| compound | symmetry | system | method | remark | result |
|---|---|---|---|---|---|
| Ca$_2$BiPtO$_6$ | P2$_1$/c | - | DFT-r2SCAN | - | μ$_{0M}$ 0.087 T; P(E$_F$) 26 % |
| (201)-oriented olivine-type Mg$_2$GeS$_4$ surface | - | terminated by S (out of 3 S) over half a layer of Mg, MgS, 2 S (out of 3 S) and Ge, from the bulk band edges | DFT-r2SCAN | - | ionization energy 6.49 eV |
| LaOS | Cmce | V$_\text{O}$, at the allowed chemical potentials that minimize its formation energy | r²SCAN with HSE06 band edges | - | defect formation energy of the +2 charge state for E$_F$ at the valence band edge 1.63 eV; defect formation energy of the +1 charge state for E$_F$ at the valence band edge 2.50 eV; defect formation energy of the 0 charge state for E$_F$ at the valence band edge 2.17 eV |
| Bi3(TeO6)(BO3) | P63 | Bi vacancy | r²SCAN with HSE06 band edges | further charges may be stable | zero-phonon line for electron capture in charge state -2 2.66 eV; relaxation energy for electron capture in charge state -2 1.28 eV; mean energy of the phonons coupled to electron capture by a center of charge -2 48 meV; lower bound on the electron–phonon coupling strength (Huang–Rhys S) for electron capture at defect charge -2 26.8; classical activation energy for non-radiative electron capture by a centre of charge -2 0.38 eV; emission peak energy for radiative electron capture in charge state -2 1.38 eV |